DFT results

Nb solute at the Σ3 (112)[1-10] STGB in fcc Ir, substituted for Ir where the boundary is most open, one solute atom per 0.72 nm² of grain boundary
functional: DFT (r2SCAN)
remark: this method missed its lab check
segregation energy ΔE_seg from a bulk Ir substitutional site (negative if bound): 0.15 eV